Calculations on a surface Hf atom (bonded to 6 O, and to P of the adsorbate; 1.1 Å below the adsorbate-free surface's top heavy atom) beside intact adsorbed PH3 on clean m-HfO2(-111) (surface concentration Γ = 0.76 nm⁻²) with r2SCAN+rVV10 yield a distance from Hf to its nearest bonded O neighbour of 2.07 angstrom, a maximum Hf–O bond length of 2.29 angstrom and a r(Hf_surf–P_ads) of 2.83 angstrom.